Calculations on the nitrogen vacancy with an added oxygen atom near the interface of Si3N4 deposited on the polar faces of GaN (1.4 Å into amorphous Si3N4 from interface 2 (N face, (000-1), of GaN)) with r2SCAN (remark: one site in one model; the same calculation in HSE06 missed its lab check) yield an Et − Ev (+1/-1), GaN of 1.94 eV.